Calculated properties

1. Sc3Pd2Ge4 (No. 12): DFT-r2SCAN unscreened Drude plasma energy 3.15 eV, lowest bare plasma energy over all polarisations 2.00 eV, energy of the lowest plasmon mode 16.18 eV, opaque-surface solar absorptance α_sol 47 %, T_vis of a 10 nm film 21 %, width of the energy range where the principal components of Re ε differ in sign 0.00 eV
2. ZrFeRu2C (P4/mmm): DFT-r2SCAN unscreened Drude plasma energy 3.54 eV, lowest bare plasma energy over all polarisations 2.99 eV, energy of the lowest plasmon mode 11.74 eV, opaque-surface solar absorptance α_sol 47 %, T_vis of a 10 nm film 15 %, width of the energy range where the principal components of Re ε differ in sign 0.00 eV